Computed values

At the r2SCAN with semicore states level, a Ga atom (bonded to 4 O at 1.83 to 1.89 Å) in melt-quenched amorphous InGaZnO4 (quench rate 3 K/ps) (undefected host, quenched structure no. 8) (remark: such values missed their lab check; a learned potential made the glass) shows a ⁷¹Ga quadrupolar coupling constant C_Q of -21.2 MHz.